Simulation summary

Compound	Space group	Theory	Result
LaRuIrB2	I-4m2, tetragonal	DFT-r2SCAN	DOS(E_F) 0.21 per eV per atom
Sc6InBi	P4/mmm	DFT-r2SCAN	NN Sc–In separation 3.18 angstrom; d_NN(Sc–Sc) 3.18 angstrom; NN Sc–Bi separation 3.22 angstrom